trigonal ordered Sn0.75Ge0.25Te (P3m1)
functional: DFT-LDA
remark: doubtful: it includes the strain energy of another functional's geometry
energy of mixing from GeTe and SnTe in the P3m1 structure: 4.614 meV/atom

SnGe3Te4 (P3m1)
functional: DFT-LDA
remark: doubtful: it includes the strain energy of another functional's geometry
energy of mixing from GeTe and SnTe in the P3m1 structure: 5.962 meV/atom